DFT results

At the r2SCAN+U level, Ca2MnPtO6 in C2/m, monoclinic shows a ΔHf of -2.15 eV atom⁻¹.

At the r²SCAN level, LaMgNi in Pmma, orthorhombic shows a ΔHf of -0.22 eV atom⁻¹.